compound & space group & case & functional & remark & result & measured \\
\hline
Hg$_7$S$_2$Se$_3$Te$_2$ & #160 & on the lattice of Cd7S2Se3Te2 & PET-OMAD-S (machine-learned potential) & without LO-TO splitting & highest Γ-point phonon frequency 263 cm-1 & - \\
Hf$_2$NbTe$_2$ & #139 & - & r2SCAN+D3(BJ) & - & E$_{form}$ -0.69 eV/atom & - \\
ordered BaSr$_{0.5}$Ca$_{3.5}$Zn & #107 & - & BEEF-vdW & - & V/N 41.1 Å³ per atom & - \\
wurtzite zinc oxide & #186 & - & DFT-r2SCAN & - & a-axis length 3.239 Å; unit cell dimension c 5.231 Å; density ρ 5.689 g cm⁻³; mean nearest-neighbour (NN) spacing 1.975 Å; minimum distance from Zn to its nearest neighbors 1.975 Å; first-shell Zn bond distance (max.) 1.980 Å & a = 3.249, c = 5.207 Å (wurtzite, 298 K, natural zincite), density = 5.6 g/cm³ (pigment) \\
ordered Sr$_{0.5}$Ca$_{0.5}$ClBr & #2 & - & DFT-PBEsol & - & V/N 29.5 Å³ per atom & - \\
Ti$_4$CoIrAl$_4$ & #2 & - & DFT-PBEsol & doubtful: it relaxed to a cell whose proportions differ from the given one's by over 8% & bulk modulus B$_0$ 138 GPa & - \\
Ti3PdAg2 & P4/mmm & - & DFT-r2SCAN & - & density of electronic states g(E) within roughly 0.2 eV on either side of the Fermi level 0.851 states/eV per atom; spin polarization near the Fermi level 12.10 %; largest atomic spin magnetic moment 0.900 Bohr magnetons; Drude ħω_p (rms average over x, y and z) 4.561 eV; basal-plane Drude plasma energy ħω_p 4.681 eV; ω$_p$ ∥ c 4.312 eV & - \\
BaSrCu$_3$O$_5$ & #38 & - & SevenNet-0 (machine-learned potential) & - & E$_{form}$ -1.47 eV/atom & - \\
CaBe$_2$P$_2$ & #164 & - & r2SCAN+rVV10 & - & E$_{form}$ -0.86 eV/atom & - \\
IrSi$_2$ & #225 & - & DFT-PBEsol & - & electrical resistivity at 300 K 18.6 μΩ cm & - \\
TlTeS & #1 & +1.5% biaxial strain in the (001) plane & DFT-PBEsol & - & strain energy E$_s$ 0.914 meV per atom; mean in-plane stress (negative in compression) 0.341 GPa & - \\
ZrPdIn & #194 & - & DFT-r2SCAN & - & density ρ 9.114 g cm⁻³; mean nearest-neighbour (NN) spacing 2.799 Å; a-axis length 4.753 Å; unit cell dimension c 5.820 Å; mean distance d$_{avg}$ of the 7 nearest atoms from the Pd site 2.895 Å & - \\